| formula | system | theory | remark | length of the newly formed Ge-F bond in the product [Å] |
|---|---|---|---|---|
| Si₀.₅Ge₀.₅(100) (2×1) reconstruction with one F on each atom of the dimers | etch step (*Ge)GeF3 + F2(g) → *GeF + GeF4(g) (F2 breaking the last Ge-Ge back bond; once the site has reacted with 2 F2), 1.22 nm² surface cell | r²SCAN+rVV10 | one random arrangement of the alloy | 1.76 |
| Si(100)-(2×1):F with one F on each dimer atom | etch step F(g) → F (on the site's own Ge), with the surface's Si-Si and Ge-F parted (the first reaction of F• near the Ge-Si back bond of (*Si)GeF3; once the site has reacted with 2 F2; Ge in place of the reacting Si atom), 1.18 nm² surface cell | r²SCAN+rVV10 | - | 1.70 |